crystal	space group	case	functional	remark	result
AgCu9	C2/m	(010) surface, 3.6 Å film	hybrid DFT (HSE06)	-	N(E) within ~0.2 eV of EF 0.281 states/eV per atom
Y2InP	R-3m	-	OFR2	-	N(E) within ~0.2 eV of EF 0.464 states/eV per atom; average Fermi velocity 5.161 10⁵ m/s
Zr3Pd5	P4/mmm	(110) surface, 7.3 Å film	hybrid DFT (HSE06)	-	N(E) within ~0.2 eV of EF 0.458 states/eV per atom
PdAg2GaF6	P-1	(110) surface, 6.5 Å film	HSE12s	-	N(E) within ~0.2 eV of EF 0.289 states/eV per atom
PtNiO₂ (112̄0) surface	#166	slab thickness = 5.7 Å	DFT (PBEsol)	not the ground state	N(E) within ~0.2 eV of EF 0.608 states/eV per atom; degree of spin polarisation around EF 26.27 %; largest local magnetic moment (spin contribution) 0.944 μ_B
La₂Ni₃Ge (112̄0) surface	#187	slab thickness = 4.1 Å	r²SCAN+rVV10	-	N(E) within ~0.2 eV of EF 0.809 states/eV per atom
HfCoSi (010) surface	#62	slab thickness = 3.8 Å	hybrid DFT (HSE06)	-	N(E) within ~0.2 eV of EF 0.477 states/eV per atom
Nb₅Mo	#65	-	DFT (PBEsol)	-	N(E) within ~0.2 eV of EF 1.161 states/eV per atom